ωB97X-D3(BJ) predicts that the gas-phase ligand exchange Cu(Me-amd) + Si2H6 → CuH + CH3NC(CH3)N(CH3)SiH2SiH3 (Me-amd: N,N'-dimethylacetamidinate) has a reaction entropy at 298 K and 1 bar of -22.0 J/(mol K) and a zero-point contribution to the reaction enthalpy of -0.5 kJ/mol.

ωB97M(2)//PBE0-D3(BJ) gives the gas-phase reaction [TaEt5]2 → 2 TaEt5 (remark: not checked against measurements; the dimer is a loose pair) a dissociation enthalpy at 298 K of -3.2 kJ/mol.

RPBE//rev-vdW-DF2 predicts that the elementary step cyclo[C(CH3)CH2CH2CH2CH]* → cyclo[C(CH3)CH2CH2CHCH]* + H* on the Ru(0001) surface has an energy of the transition state relative to the gas-phase reactant of 0.51 eV.

rev-vdW-DF2 predicts that one Br atom replacing one Al atom 2.3 Å under the Al-terminated (001) face of theta-phase CuAl2 (Br relaxes off the site) (remark: metastable, as a structure with a displaced host atom lies over 1 eV lower) has a height of Br above the clean surface's top atoms of -2.94 Å, a displacement of Br from the lattice site of 0.82 Å, a distance from Br to the nearest Al of 2.65 Å, a distance from Br to the nearest Cu of 2.70 Å, a Bader charge of Br of -0.89 e and a largest displacement of a host atom of 0.43 Å.

r2SCAN gives a Be–H defect pair (Be_{Ga}–H_{i}) in GaN (charge 0, C3v symmetry, atom: the defect's H, with 1 N as neighbours) an on-site force constant (stiffest axis, with all other atoms held) of 44.1 eV/Å², an on-site force constant (middle axis, with all other atoms held) of 1.82 eV/Å², an on-site force constant (softest axis, with all other atoms held) of 1.81 eV/Å² and a harmonic zero-point energy with H less that with D of 85 meV.

ωB97M-V//ωB97X-D3(BJ) predicts that the unimolecular decomposition of GaHBr(g) to GaH(g) and Br(g) (remark: not checked against measurements) has a bond dissociation energy at 0 K of 2.23 eV.

HSE06-D3(BJ)//r2SCAN+rVV10 predicts that the reaction Ge2H6 → Ge2H5* + H* (with the H going to the surface's N, opening one of the surface's Si-N bonds) on amorphous Si3N4 with 4.3 NH2 and 4.3 NH per 100 Å² of surface (1.16 nm² cell) (remark: not checked against measurements; its edge-sharing tetrahedra may be unusually reactive; one patch of a glass that a learned potential made; the slab has a lower form) has a reaction energy (from the separated reactants to the adsorbed products) of -0.26 eV.

scalar-relativistic CCSD(T) gives the cobalt–platinum neutral-atom pair in isolation (lowest electronic state found, relative to the separate atoms) (remark: not checked against measurements; lacks spin-orbit coupling, which matters here) an interaction energy (1 Å apart) of 149.0 eV, an interaction energy (1.1 Å apart) of 91.06 eV, an interaction energy (1.2 Å apart) of 55.84 eV, an interaction energy (1.3 Å apart) of 34.01 eV and an interaction energy (1.4 Å apart) of 20.30 eV.

harmonic transition-state theory on RPBE//rev-vdW-DF2 predicts that the reaction SiClI2(a) → SiClI(a) + I(a) on IrSi(011), Si termination, b < a < c axis convention has a log10 of the forward rate constant in s⁻¹ (200 °C) of 11.9, a log10 of the forward rate constant in s⁻¹ (300 °C) of 12.1, a log10 of the forward rate constant in s⁻¹ (400 °C) of 12.1 and a log10 of the backward rate constant in s⁻¹ (300 °C, per site at unit coverages) of 5.2.

optB88-vdW//rev-vdW-DF2 predicts that SiH3Cl on Ir(111) (remark: the same calculation in rev-vdW-DF2 missed its lab check; some starts fell apart, so it may be short-lived) has an adsorption energy (negative if bound) of -0.47 eV and a formation energy (against SiH4(g), HCl(g) and H2(g)) of -1.26 eV.

HSE06 ΔSCF on r2SCAN+rVV10 geometries gives an F atom (bonded to B; accepting 2 H bonds from O) of intact adsorbed BF3 on a-SiO2 with OH coverage of 4.1 nm⁻² (coverage 0.69 per nm²) (remark: not checked against measurements; one small patch, and a learned potential made the glass; the surface is metastable, as it has a lower form; at best metastable, as a reacted form is lower) a core-level F 1s binding-energy shift (relative to F bonded to B in gaseous BF3) of -2.44 eV.

HSE06 on r2SCAN+rVV10 geometries gives rutile TiO2 with 1 B for Ti and 1 interstitial H in 8 formula units (lowest arrangement found, stress-free, space group P1) (remark: not checked against measurements) a calculated band gap of 3.74 eV.

r2SCAN-D4//PBE0-D3(BJ) predicts that the gas-phase reaction Hf(OEt)4 → Hf(OH)(OEt)3 + C2H4 (remark: not checked against measurements) has a reaction enthalpy at 298 K of 67.8 kJ/mol.

r2SCAN ΔSCF on r2SCAN+rVV10 geometries predicts that a surface As atom (bonded to 3 Ga, and to Ga of the adsorbate; 0.2 Å below the adsorbate-free surface's top heavy atom) beside reacted GaMe3 (split into C2H6Ga (on As) and CH3 (on Ga)) on clean GaAs(110) (coverage 0.74 per nm²) (remark: its lab check passed, but had no case like this; its calibration, in a metal, may not carry over; other products may be lower) has a core-level As 3d5/2 binding energy (from the vacuum level of the adsorbate-free surface, calibrated to one measured line) of 45.87 eV.

BEEF-vdW on rescaled rev-vdW-DF2 geometries predicts that the δ-Ni2Si(100) slab in which one Ni atom 3.8 Å below the Ni-terminated surface is replaced by C (axes b < a < c, C relaxes off the site) (remark: the same calculation in rev-vdW-DF2 missed its lab check on pure metals; the clean slab may be magnetic) has a substitution energy (C taken from gaseous CH4 minus 2 H2, Ni returned to ferromagnetic solid Ni) of 4.24 eV.

PBE0-D3(BJ)/SMD//B3LYP-D4 predicts that the Ge(SiH3)3-H + CH3CO3H reaction in water (Ge-H bond oxidation, SiGe cluster model) (3 further explicit waters, etchant at 1 mol/L, one-step oxidation) (remark: this method missed its lab check; B3LYP-D4 and ωB97M-V disagree, so the saddle may be misplaced; ωB97M-V's barriers for Ge and SiGe are far above those from measured etch rates) has a Gibbs energy barrier at 25 °C (largest rise from the reactants or any minimum reached first) of 97.9 kJ/mol and a log10 of the Eyring rate per bond in s⁻¹ (25 °C, 1 mol/L of etchant) of -4.4.

r2SCAN+rVV10 predicts that SiMe2(NMe2)2 adsorbed on a free monolayer of MoS2, with one top S in 16 missing (coverage 0.72 per nm², intact) (remark: not checked against measurements) has an adsorption energy (negative if bound) of -0.61 eV.

HISS predicts that O interstitial in amorphous In-Ga-O (In:Ga = 1:2) (at a site where it rests at charge 0 as a peroxide ion, with O bonded to Ga at 1.90 Å, Ga at 2.05 Å, and O bonded to Ga at 1.97 Å, Ga at 2.01 Å, Fermi level at the conduction band minimum, against ½O2) (remark: a learned potential made the glass; not checked against measurements, and a related check on crystals missed; one site in one model) has a formation energy (charge -2) of -2.49 eV.

PBE0-D3(BJ) predicts that the gas-phase reaction [V(SH)4]2 → 2 V(SH)4 (remark: not checked against measurements; a ground state's spin is unsure) has a dissociation enthalpy at 298 K of 96.4 kJ/mol and a reaction entropy at 298 K and 1 bar of 213 J/(mol K).

ωB97M-V//ωB97X-D3(BJ) predicts that the gas-phase reaction NiCl2(AsH3)⁻ → NiCl2⁻ + AsH3 (remark: not checked against measurements) has a dissociation energy at 0 K of 0.17 eV.

PBEsol (partly with r2SCAN force constants) + T-matrix and Boltzmann transport gives a substitutional P impurity at the O site in α-Al2O3 (R-3c, no. 167) (neutral, 1 unpaired electron, 1e20 defects/cm³, averaged over directions) (remark: the same calculation in r2SCAN missed its lab check; leaves out scattering by the defect's spin or reorientation) a lattice thermal conductivity at 300 K (with only the defect's mass change) of 35.5 W/(m K) and a lattice thermal conductivity at 300 K (with only the defect's force-constant change) of 27.8 W/(m K).

r2SCAN predicts that a Ni–vacancy defect pair (Ni_{Mo}–V_{Mo}) in Mo (in the lowest form on its migration path) (remark: the same calculation in PBEsol missed its lab check) has a relaxation volume of -9.8 Å³.

CCSD(T)//PBE0-D3(BJ) gives the gas-phase reaction ZnEtCl → ZnHCl + C2H4 (remark: not checked against measurements) an activation enthalpy at 298 K (one step) of 216.0 kJ/mol.

ωB97M-V//ωB97X-D3(BJ) gives the gas-phase dissociation TeMe(SiH3) → TeMe + SiH3 (remark: not checked against measurements) a bond dissociation energy at 0 K of 2.59 eV.